{"compound": "Ba8Ca(100) surface", "space_group": "I4/mmm", "system": "12.8 Å slab", "method": "DFT (r2SCAN)", "surface energy [J/m²]": 0.39}
{"compound": "TaMoN(101) surface", "space_group": "P4/nmm", "system": "8.6 Å slab", "method": "r²SCAN+SOC", "remark": "doubtful: it includes the strain energy of another functional's geometry", "surface energy [J/m²]": 3.42}
{"compound": "Zr2CoNi", "space_group": "P21/m", "system": "(010) surface, 8.0 Å film", "method": "DFT (r2SCAN)", "surface energy [J/m²]": 2.07}
{"compound": "orthorhombic Pt3Si(001) surface", "system": "13.8 Å slab", "method": "DFT (r2SCAN)", "surface energy [J/m²]": 1.78}
{"compound": "YMoN3", "space_group": "Pmc21", "system": "(010) surface, 11.8 Å film", "method": "DFT (PBEsol)", "surface energy [J/m²]": 1.00}
{"compound": "MgLa2(001) surface", "space_group": "Cmcm", "system": "5.7 Å slab", "method": "r²SCAN+SOC", "remark": "doubtful: it includes the strain energy of another functional's geometry", "surface energy [J/m²]": 0.76}
{"compound": "Pt2AgGa2(101) surface", "space_group": "P4/mbm", "system": "10.5 Å slab", "method": "DFT (r2SCAN)", "surface energy [J/m²]": 1.34}
{"compound": "InGa2Sb3(010) surface", "space_group": "Cmc2_1", "system": "11.4 Å slab", "method": "r²SCAN+D4+SOC", "remark": "doubtful: it includes the strain energy of another functional's geometry", "surface energy [J/m²]": 0.52}
{"compound": "Ga3N2P", "space_group": "Imm2", "system": "(100) surface, 5.1 Å film", "method": "r²SCAN+D3(BJ)", "surface energy [J/m²]": 1.46}
{"compound": "half-Heusler LiGaSi(110) surface", "system": "22.6 Å slab", "method": "DFT (r2SCAN)", "surface energy [J/m²]": 1.05}
{"compound": "Hf3NiGe2(100) surface", "space_group": "Pnma", "system": "10.6 Å slab", "method": "hybrid DFT (HSE06)", "remark": "doubtful: it includes the strain energy of another functional's geometry", "surface energy [J/m²]": 1.95}
{"compound": "Sc4ZrAg", "space_group": "P4/mmm", "system": "(110) surface, 9.0 Å film", "method": "HSEsol", "remark": "doubtful: it includes the strain energy of another functional's geometry", "surface energy [J/m²]": 1.26}
{"compound": "Sr2GeO4(010) surface", "space_group": "Fddd", "system": "5.2 Å slab", "method": "hybrid DFT (HSE06)", "surface energy [J/m²]": 0.58}
{"compound": "Co2Pd2Ni3", "space_group": "Imm2", "system": "(100) surface, 5.1 Å film", "method": "EAM (force field)", "surface energy [J/m²]": 1.94}
{"compound": "In4AlPSb4(100) surface", "space_group": "Imm2", "system": "8.9 Å slab", "method": "DFT (r2SCAN)", "surface energy [J/m²]": 0.44}
{"compound": "RbSnCl2I(110) surface", "space_group": "P-1", "system": "18.4 Å slab", "method": "r²SCAN+SOC", "remark": "doubtful: it includes the strain energy of another functional's geometry", "surface energy [J/m²]": 0.11}
{"compound": "PbSn2Se2Te", "space_group": "P3m1", "system": "(11-20) surface, 4.3 Å film", "method": "DFT (PBEsol)", "surface energy [J/m²]": 0.25}
{"compound": "IrF3(11-20) surface", "space_group": "R-3c", "system": "12.4 Å slab", "method": "DFT (r2SCAN)", "surface energy [J/m²]": 1.41}
{"compound": "Ag4Cu(110) surface", "space_group": "Pmmm", "system": "6.8 Å slab", "method": "DFT (r2SCAN)", "surface energy [J/m²]": 0.98}
{"compound": "Ti4CuBi2(101) surface", "space_group": "I4/mcm", "system": "8.7 Å slab", "method": "DFT (PBEsol)", "surface energy [J/m²]": 1.56}
{"compound": "Ta2Nb5(110) surface", "space_group": "I4/mmm", "system": "4.6 Å slab", "method": "MACE-MPA-0 (machine-learned potential)", "surface energy [J/m²]": 2.08}
{"compound": "gamma-CuTi-type TiAg(101) surface", "system": "10.8 Å slab", "method": "r²SCAN+SOC", "remark": "doubtful: it includes the strain energy of another functional's geometry", "surface energy [J/m²]": 1.83}
{"compound": "Ca3Sn(0001) surface", "space_group": "P6_3/mmc", "system": "11.1 Å slab", "method": "DFT (PBEsol)", "surface energy [J/m²]": 0.74}
{"compound": "Ca2RuSi2(001) surface", "space_group": "C2/m", "system": "8.8 Å slab", "method": "hybrid DFT (HSE06)", "remark": "doubtful: it includes the strain energy of another functional's geometry", "surface energy [J/m²]": 0.98}